Simulation summary

Within r²SCAN, PuPt5 (P6/mmm) is found to have a density of electronic states at ε_F of 0.87 per eV per atom. Within r²SCAN, hexagonal Pd6Sn2Se (P-62m, hexagonal) is found to have a density of electronic states at ε_F of 0.28 per eV per atom.